Computed values

Task: estimate the r²SCAN on HSE06 geometries result for an osmium substitutional on indium in bixbyite In2O3 (charge +1, spin 1, on the In site with 6 O at a mean 2.18 Å, about Ci symmetry, nucleus: In with 6 O at 2.13 to 2.24 Å, 3.36 Å from the atom with the most spin, mean of 2 alike) (remark: rough, as it's sensitive to the k-mesh; the isotropic part lacks core polarization).
Answer: isotropic ¹¹⁵In hyperfine coupling a -11.8 MHz and axial ¹¹⁵In hyperfine coupling b (A∥ = a + 2b) 0.86 MHz

Task: estimate the RPBE//r²SCAN+rVV10 result for the reaction GaH2* + F* + SiH4(g) → GaH3* + SiH3F(g) at a top Ga atom (originally bonded to 5 F) on GaF3(01-12) at its fivefold site (2.01 nm² cell) (remark: not checked against measurements; a state may be metastable).
Answer: reaction energy of the ligand's uptake -0.14 eV

Q: What does RPBE//rev-vdW-DF2 give for the reaction Zr(N(CH3)2)3(Cp)* → Zr(N(CH3)2)3* + (Cp)* on Si-terminated ZrSi2(021) (axes c < a < b) (remark: this method puts whole depositions too far uphill)?
A: The reaction energy (each species adsorbed separately) is -0.03 eV.

Q: What does rev-vdW-DF2 give for inward diffusion of O at the Rh(111) surface (the most weakly bound atom of an adsorbed layer of 14.2 O atoms/nm² (8 per cell), with the others left on the surface, from its most stable site up to 2.15 Å deep to that 2.15 to 4.3 Å deep) (remark: not checked against measurements)?
A: The overall barrier (without zero-point energy) is 1.74 eV, the zero-point correction to the barrier is -0.04 eV and the rate prefactor (300 °C) is 1e+13 s⁻¹.